Simulation summary

* (110)-oriented cubic Ba12In3O4 surface (Im-3): r²SCAN (remark: on the first side of (110), next to Ba and In) r²SCAN co-adsorption energy of adjacent H2 fragments -1.14 eV
* (110)-oriented cubic ScRhTe surface (F-43m): r²SCAN (remark: on (110), next to Rh and Sc) r²SCAN co-adsorption energy of adjacent H2 fragments -0.96 eV
* (001)-oriented triclinic La6RuI10 surface (P-1): r²SCAN (remark: on (001), next to La and Ru) r²SCAN co-adsorption energy of adjacent H2 fragments -1.30 eV
* (111)-oriented cubic LiRhCdSn surface (F-43m): r²SCAN (remark: on the Cd side of (111), next to Rh) r²SCAN co-adsorption energy of adjacent H2 fragments -0.47 eV
* (101)-oriented monoclinic RhTi2Se4 surface (C2/m): r²SCAN (remark: on (101), next to Rh) r²SCAN co-adsorption energy of adjacent H2 fragments 0.43 eV
* (100)-oriented cubic LaTh3CN3 surface (Pm-3m): r²SCAN (remark: on the Th2CN side of (100), next to C and Th) r²SCAN co-adsorption energy of adjacent H2 fragments -0.59 eV
* La3Ir3O11 (Pn-3), (110) surface: r²SCAN (remark: on the O side of (110), next to Ir and O) r²SCAN co-adsorption energy of adjacent H2 fragments -2.09 eV
* (010)-oriented triclinic Ac6PtI10 surface (P-1): r²SCAN (remark: on (010), next to Ac and Pt) r²SCAN co-adsorption energy of adjacent H2 fragments -0.56 eV
* (001)-oriented monoclinic Mg18Ni8CdInSb8Te12 surface (Pm): r²SCAN (remark: on the second side of (001), next to Cd, In and Ni) r²SCAN co-adsorption energy of adjacent H2 fragments -0.27 eV
* (210)-oriented orthorhombic La2TiO5 surface (Pnma): r²SCAN (remark: on (210), next to La and O) r²SCAN co-adsorption energy of adjacent H2 fragments 0.64 eV
* (01-14)-oriented trigonal La5Au2Bi3Sb2 surface (P-3m1): r²SCAN (remark: on (01−14), next to Au and La) r²SCAN co-adsorption energy of adjacent H2 fragments -0.44 eV
* Heusler Cu2TiIn (Fm-3m), (110) surface: r²SCAN (remark: on (110), nearest to Cu) r²SCAN co-adsorption energy of adjacent H2 fragments -0.80 eV
* (112)-oriented orthorhombic YbPtInGa surface (Pnma): r²SCAN (remark: on (112), next to Pt and Yb) r²SCAN co-adsorption energy of adjacent H2 fragments -0.65 eV
* (0001)-oriented trigonal Mg3Ni2 surface (P-3m1): r²SCAN (remark: on (0001), next to Ni) r²SCAN co-adsorption energy of adjacent H2 fragments -0.92 eV
* (112)-oriented tetragonal Mo2OsAs7 surface (I4/mmm): r²SCAN (remark: on (112), next to Os) r²SCAN co-adsorption energy of adjacent H2 fragments -0.63 eV